Computed values

1. low-cristobalite SiO2(101) carrying 4.9 single (non-geminal) silanols per nm², reaction O-H* + Ru(PhEt)(Et-chd) → O-Ru(Et-chd)(PhEt·H)* (Ru(PhEt)(Et-chd) = (1-ethyl-1,4-cyclohexadiene)(ethylbenzene)ruthenium), cell footprint 1.63 nm², gas pressure set to 10 Pa: transition-state theory on HSE06-D3(BJ)//r2SCAN+rVV10 (remark: r2SCAN+rVV10 missed its lab check on sticking probabilities; a lower path may exist; with estimated vibrations) log10 of the rate constant of the reaction from the adsorbed state in s⁻¹ (250 °C) -6.7
2. bare TiN(100) slab, Mo(CO)6 adsorbed on a full inhibitor layer of aniline (bound by aniline → C6H6N* + ½ H2; 4.5 per nm²), 1.78 nm² periodic slab model: optB88-vdW//r2SCAN+rVV10 (remark: not checked against measurements) molecular adsorption energy (negative if bound) -0.42 eV
3. clean ruthenium (0001) surface, reaction [C4H7O2]* + Ru(tmm)(CO)3 → [C4H7O2]Ru(tmm)(CO)2* + CO (Ru(tmm)(CO)3 = tricarbonyl(trimethylenemethane)ruthenium) at a full inhibitor layer of butanoic acid (bound by nPrCOOH → C4H7O2* + ½ H2; 6.3 per nm²), cell footprint 1.57 nm², gas pressure set to 10 Pa: transition-state theory on r2SCAN+rVV10 (remark: not checked against measurements; from a constrained structure, not a true saddle; the final products' energy is unknown; with estimated vibrations) log10 of the net rate per site in s⁻¹, ignoring competing reactions (150 °C) -64.6, log10 of the net rate per site in s⁻¹, ignoring competing reactions (250 °C) -52.5, log10 of the net rate per site in s⁻¹, ignoring competing reactions (350 °C) -44.3
4. amorphous HfO2 with 6.7 OH/nm², tetrakis(dimethylamido)hafnium adsorbed on a full inhibitor layer of HCOOH (bound by HCOOH + OH* → CHO2* + H2O; 6.7 per nm²), 1.19 nm² periodic slab model: r2SCAN+rVV10 (remark: not checked against measurements; one patch of a glass that a learned potential made) molecular adsorption energy (negative if bound) -1.28 eV
5. clean tungsten (110) surface, reaction SiH3(NSi2H6) → SiH2(NSi2H6)* + H* at a full inhibitor layer of aniline (bound by aniline → C6H6N* + ½ H2; 2.7 per nm²), cell footprint 1.48 nm², gas pressure set to 10 Pa: transition-state theory on optB88-vdW//r2SCAN+rVV10 (remark: not checked against measurements; from a constrained structure, not a true saddle; the inhibitors move aside, over an unknown barrier; the rate leaves out the wait in a deeper state, so may be far too fast; the top may be a constrained point on the way into the layer; with estimated vibrations) Arrhenius activation energy of the reaction from the adsorbed state (250 °C) 0.37 eV, log10 of the rate constant of the reaction from the adsorbed state in s⁻¹ (250 °C) 8.5, log10 of the reverse rate constant in s⁻¹ (250 °C) -0.2, log10 of the reaction probability per collision (250 °C) -1.1